Calculated properties

When Mn3Pb intermetallic in #194 is calculated with PBEsol+SOC, the mean density of states in a window of roughly ±0.2 eV centred on EF is 1.040 states/eV per atom, the largest local magnetic moment (spin contribution) is 3.538 μB and the magnitude of the largest atomic orbital magnetic moment is 0.020 μB. When RaBe2AsP in Cmcm is calculated with r²SCAN+SOC (remark: doubtful: it includes the strain energy of another functional's geometry), the heat of formation is -0.75 eV per atom. We ran PET-OMAD-S (machine-learned potential) on the rubidium barium arsenide RbBaAs in #216 (remark: without LO-TO splitting) and found that its highest-frequency Γ mode without LO–TO splitting is 116 1/cm. When MoTi in Pm-3m is calculated with LDA, the calculated band-gap energy is 0.00 eV. We ran GGA-PBEsol on the indium arsenide In3As2 in #164 and found that its volume per atom is 25.3 A^3/atom. We ran GGA-PBEsol on Ga2SiO5 in #58 and found that its conduction-band effective mass is 0.36 m0. When Hf0.5Zr0.5O2 (alloy, mixed orthorhombic/tetragonal) is measured, the static permittivity is 61 (298 K, 10 nm ALD film, oxygen-deficient (0.1 s ozone dose), 1 kHz, zero bias, small-signal capacitance). We ran GGA-PBEsol on HfZrO4 in Pmn21 (-3% uniaxial strain along [100]) and found that its total (electronic + ionic) dielectric constant is 25.2. When the barium selenide Ba2Se3 in #109 is calculated with HSE, the heat of formation is -1.80 eV per atom. When Ti3MoAl4 intermetallic in #12 is calculated with GGA-PBEsol, the volume per atom is 15.4 A^3/atom. When Cd3BeSeTe3 in Pmm2 is calculated with r²SCAN-L, the conduction-band effective mass is 0.12 m0. We ran rVV10 on Hf2SnS4Se2 in #8 and found that its conduction-band effective mass is 0.57 m0. We ran optB88-vdW on the hafnium niobium arsenide HfNbAs in #129 and found that its mean density of states in a window of roughly ±0.2 eV centred on EF is 0.555 states/eV per atom.